Calculated properties

According to LAK on r²SCAN geometries, an O atom (bonded to 1 In, 1 Ga and 1 Zn; 2.78 Å from the defect) at interstitial H (charge -1; as H on metal; nearest metals Ga at 1.7 Å, Ga at 1.8 Å, Ga at 2.5 Å, In at 2.8 Å and Ga at 3.2 Å) in non-crystalline InGaZnO4 formed by cooling at 270 kelvin per picosecond (remark: such values missed their lab check; a learned potential made the glass; usually not the lowest form at this charge; includes a lasting rearrangement of the glass) has a ¹⁷O quadrupolar coupling constant C_Q of 3.86 MHz.

According to DFT-HSE06, an N dangling bond (backed by two Si) near the interface of nitrided SiO2 on Si0.75Ge0.25(110) strained to Si (0.2 Å into the Si0.75Ge0.25 from interface 2) (remark: one site in one model; the defect moves or rebonds away from this site) has a net magnetic moment (spin only) in charge state 0 of 1 μB, a shortest bond length of the N atom, to Si, charge state 0 of 1.723 Å, an intrinsic atomic orbital (IAO) partial charge of N in charge state 0 of -1.07 e and a largest Hirshfeld atomic magnetic moment, on Si, in charge state 0 of 0.50 μB.